Simulation summary

Crystal & Space group & Method & ΔH$_{mix}$ relative to RuAsS (P21) and RuSbS (P21) [meV atom⁻¹] \\
\hline
Ru$_2$SbAsS$_2$ & P2$_1$, No. 4 & hybrid DFT (HSE06) & 11.32 \\